Calculated properties

| crystal | case | theory | remark | result |
|---|---|---|---|---|
| reaction Ni(iPr-amd)2* → Ni(iPr-amd)* + iPr-amd* on Al-terminated NiAl(100) | iPr-amd: N,N'-diisopropylacetamidinate | rev-vdW-DF2 | this method missed its lab check; an adsorbed state has a lower form, perhaps behind a barrier; the path may rise further; only an estimate, as no saddle converged | barrier height from the adsorbed reactant to the transition state 0.35 eV |
| reaction IrF6* → IrF5* + F* on Si-terminated IrSi(011) (axes b < a < c) precovered with 3.8 N(CH3)2 per nm² | 1.57 nm² cell | r2SCAN+rVV10//rev-vdW-DF2 | the same calculation in rev-vdW-DF2 missed its lab check on clean surfaces' barriers; the layer rearranges into a higher form than its reference, and a lower one may exist | barrier height from the adsorbed reactant to the transition state 0.40 eV |
| NH3* → NH2* + H* on Ir(211) already carrying 1.8 × 10¹⁴ CH2CHCH2/cm² | 1.09 nm² cell | rev-vdW-DF2 | this method missed its lab check on clean surfaces' barriers | barrier height from the adsorbed reactant to the transition state 0.93 eV; transition-state energy relative to the separately adsorbed products 1.62 eV; ETS(covered) − ETS(clean), both relative to the gas phase 0.33 eV |
| reaction Si2Cl6* → 2 SiCl3* on Si-terminated PtSi(011) (axes b < a < c) precovered with 3.8 CH3 per nm² | 1.58 nm² cell | optB88-vdW//rev-vdW-DF2 | the same calculation in rev-vdW-DF2 missed its lab check on clean surfaces' barriers; the path may rise further; only an estimate, as no saddle converged; further bonds break past the saddle | barrier height from the adsorbed reactant to the transition state 0.50 eV; apparent activation barrier, referenced to the gas-phase reactant -0.30 eV |
| the reaction Ti(C6H6)2* → Ti(C6H6)* + C6H6* on Si-terminated C49-TiSi2(021) (axes a < c < b) | - | rev-vdW-DF2 | this method missed its lab check; the path may rise further; only an estimate, as no saddle converged | barrier height from the adsorbed reactant to the transition state 0.21 eV; apparent activation barrier, referenced to the gas-phase reactant -0.68 eV |
| reaction Hf(N(CH3)2)2CpN* → Hf(N(CH3)2)2(Cp)* + N* on Hf/N-terminated HfN(100) | - | r2SCAN+rVV10//rev-vdW-DF2 | the same calculation in rev-vdW-DF2 missed its lab check; only an estimate, as no saddle converged | barrier height from the adsorbed reactant to the transition state 2.41 eV |
| CO2* ⟶ CO* + O* on a 11.2 nm⁻² CO-precovered, Al-terminated RuAl(100) surface | 1.07 nm² cell | optB88-vdW//rev-vdW-DF2 | the same calculation in rev-vdW-DF2 missed its lab check on clean surfaces' barriers; an adsorbed state may be short-lived; the layer rearranges into a higher form than its reference, and a lower one may exist | barrier height from the adsorbed reactant to the transition state 1.04 eV |
| bond scission of adsorbed CCHCHCHO that gives CHCHCHC* and O* on platinum (111) | - | RPBE//rev-vdW-DF2 | - | barrier height from the adsorbed reactant to the transition state 1.62 eV |
| reaction Al(Me-amd)(C2H5)* → Al(C2H5)* + Me-amd* on Al/Cu-terminated η2-CuAl(001) (axes b < c < a) | Me-amd: N,N'-dimethylacetamidinate | rev-vdW-DF2 | this method missed its lab check | barrier height from the adsorbed reactant to the transition state 1.04 eV |
| the reaction CH2CH* → C2H2* + H* on Al/Rh-terminated RhAl(110) precovered with 15.8 Al per nm² | 1.01 nm² cell | rev-vdW-DF2 | this method missed its lab check on clean surfaces' barriers; the surface itself rearranges | barrier height from the adsorbed reactant to the transition state 0.94 eV; transition-state energy relative to the separately adsorbed products 0.70 eV |
| H loss from adsorbed AlH(CH3)2 to give Al(CH3)2* and H* on the Al/Ir termination of IrAl(110) in the presence of preadsorbed Ir (15.6 atoms nm⁻²) | 1.02 nm² cell | optB88-vdW//rev-vdW-DF2 | the same calculation in rev-vdW-DF2 missed its lab check on clean surfaces' barriers; a bond is so stretched that an adsorbate may be little more than its pieces; a pose with a barely broken bond is lower; an adsorbed state may be short-lived; it may split as it lands | barrier height from the adsorbed reactant to the transition state 0.44 eV |
| the reaction C2H5* → CH3CH* + H* on Rh(100) | - | RPBE//rev-vdW-DF2 | - | barrier height from the adsorbed reactant to the transition state 0.31 eV |
| reaction Ru(cymene)(chd)* → Ru(cyclo[C(C(CH3)2)CHCHC(CH3)CHCH])(chd)* + H* on Ru(0001) precovered with 7.5 O per nm² | 1.59 nm² cell, chd: 1,3-cyclohexadiene, cymene: p-cymene | r2SCAN+rVV10//rev-vdW-DF2 | the same calculation in rev-vdW-DF2 missed its lab check on clean surfaces' barriers; includes a transfer of charge that depends on the cell, and is probably overstated | barrier height from the adsorbed reactant to the transition state 0.76 eV |
| reaction Co(EtCp)2* → Co(cyclo[C(CHCH3)CHCHCHCH])(EtCp)* + H* on Si-terminated CoSi2(111) precovered with 5.4 Cl per nm² | 1.49 nm² cell | optB88-vdW//rev-vdW-DF2 | the same calculation in rev-vdW-DF2 missed its lab check on clean surfaces' barriers; includes a transfer of charge that depends on the cell, and is probably overstated | barrier height from the adsorbed reactant to the transition state 1.34 eV |
| dissociation of adsorbed H2O2 into 2 adsorbed OH on Mo(110) at a Cl precoverage of 8.9 nm⁻² | 1.12 nm² cell | optB88-vdW//rev-vdW-DF2 | the same calculation in rev-vdW-DF2 missed its lab check on clean surfaces' barriers; an adsorbed state may be short-lived; only a state on top of the layer, and a chemisorbed one may have been missed; the barrier may be too high, as the path starts above the reactants' lowest state; the layer rearranges into a higher form than its reference, and a lower one may exist; the saddle is mainly another motion than the bond's breaking | barrier height from the adsorbed reactant to the transition state 0.97 eV |
| reaction Al(hfac)I* → Al(hfac)* + I* on Al/Cu-terminated θ-CuAl2(101) | hfac: hexafluoroacetylacetonate | r2SCAN+rVV10//rev-vdW-DF2 | the same calculation in rev-vdW-DF2 missed its lab check | barrier height from the adsorbed reactant to the transition state 0.22 eV |
| the reaction SiH2Cl2* → SiHCl2* + H* on Si-terminated NiSi2(111) precovered with 15.6 Si per nm² | 1.15 nm² cell | r2SCAN+rVV10//rev-vdW-DF2 | the same calculation in rev-vdW-DF2 missed its lab check on clean surfaces' barriers | barrier height from the adsorbed reactant to the transition state 0.77 eV; apparent activation barrier, referenced to the gas-phase reactant 0.45 eV; ETS(covered) − ETS(clean), both relative to the gas phase 0.26 eV |
| the reaction CNH2* → NH2* + C* on Si-terminated Mo5Si3(110) | - | r2SCAN+rVV10//rev-vdW-DF2 | the same calculation in rev-vdW-DF2 missed its lab check | barrier height from the adsorbed reactant to the transition state 1.87 eV |
| elementary step *CH3CH2CH2C → *CH3CH2CHC + *H on tetragonal-phase MoSi2(110) with mixed Mo/Si termination | - | r2SCAN+rVV10//rev-vdW-DF2 | the same calculation in rev-vdW-DF2 missed its lab check | barrier height from the adsorbed reactant to the transition state 0.80 eV |
| the reaction CH3CH2CH2* → CH3CH2CH* + H* on Si-terminated ZrSi2(021) (axes c < a < b) | - | RPBE//rev-vdW-DF2 | - | barrier height from the adsorbed reactant to the transition state 1.15 eV |
| cyclo[CH(SiH3)CHCHCHCH]* + * → cyclo[CH(SiH2)CHCHCHCH]* + H* on Ti5Si3(0001) (Si/Ti-terminated) | - | r2SCAN+rVV10//rev-vdW-DF2 | the same calculation in rev-vdW-DF2 missed its lab check; run without spin, with rev-vdW-DF2's change with spin added; the program warned about an electronic state; it probably has a faster way to split | barrier height from the adsorbed reactant to the transition state 0.40 eV; apparent activation barrier, referenced to the gas-phase reactant -2.44 eV |
| HfSi(210) surface reaction SiI2OCH3* → SiIOCH3* + I* (Si-terminated slab, cell edges b < c < a) | - | optB88-vdW//rev-vdW-DF2 | the same calculation in rev-vdW-DF2 missed its lab check | barrier height from the adsorbed reactant to the transition state 0.09 eV |
| elementary step Al(CH3CH(CH2)CH3)Cl* → CH3CH(CH2)CH3* + AlCl* on Ni2Al3(10-11) (Al termination) | - | RPBE//rev-vdW-DF2 | the barrier may be too low, as DFT didn't follow the whole path | barrier height from the adsorbed reactant to the transition state 0.51 eV |
| SiH2I2* dissociation into SiHI2* and H* on Si-terminated Mo3Si(110) with 7.4 preadsorbed Br atoms per nm² | 1.35 nm² cell | r2SCAN+rVV10//rev-vdW-DF2 | the same calculation in rev-vdW-DF2 missed its lab check on clean surfaces' barriers; the layer rearranges into a higher form than its reference, and a lower one may exist; only an estimate, as no saddle converged | barrier height from the adsorbed reactant to the transition state 0.93 eV |